Computed values

Crystal & System & Method & Remark & Cation–anion polar displacement along the film normal in cation plane 2 [Å] & Cation–anion polar displacement along the film normal in cation plane 3 [Å] & Cation–anion polar displacement along the film normal in cation plane 4 [Å] & Cation–anion polar displacement along the film normal in cation plane 5 [Å] & Cation–anion polar displacement along the film normal in cation plane 6 [Å] & Cation–anion polar displacement along the film normal in cation plane 7 [Å] \\
\hline
polar Pca2_1 Hf₀.₅Zr₀.₅O₂(001) slab between the Ti faces of two TiN(111) electrodes shorted together & 8 cation planes thick, ordered alloy, rock-salt TiN strained to fit the film, abrupt single-domain model, polarization counted from cubic fluorite, polarized from bottom to top, with one added O atom in the bottom electrode, one per 79 Å², neutral cell, planes counted from the interface that the polarization points away from & r2SCAN+rVV10 & not checked against measurements; an electrode reconstructed; the defect may be spread over several sites; the film became distorted at an interface & 0.25 & 0.26 & 0.26 & 0.26 & 0.26 & 0.17 \\
polar Pca2_1 Hf₀.₅Zr₀.₅O₂(001) slab between the O faces of two IrO₂(100) electrodes shorted together & 8 cation planes thick, ordered alloy, rutile IrO2 strained to fit the film, abrupt single-domain model, polarization counted from cubic fluorite, with 1/2 O removed and 1/2 F added for each outermost cation at its top interface, polarized toward the top interface, planes counted from the interface that the polarization points away from & r2SCAN+rVV10 & not checked against measurements; an electrode reconstructed; the film became distorted at an interface & 0.11 & 0.19 & 0.19 & 0.20 & 0.20 & 0.20 \\
a shorted capacitor of polar (Pca21) Hf0.5Zr0.5O2 (001) between W(110) electrodes & 8 cation planes thick, ordered alloy, bcc W strained to fit the film, abrupt single-domain model, polarization counted from cubic fluorite, polarized from bottom to top, with one added O atom in the top electrode, one per 79 Å², neutral cell, planes counted from the interface that the polarization points away from & r2SCAN+rVV10 & not checked against measurements & 0.29 & 0.31 & 0.31 & 0.31 & 0.32 & 0.32 \\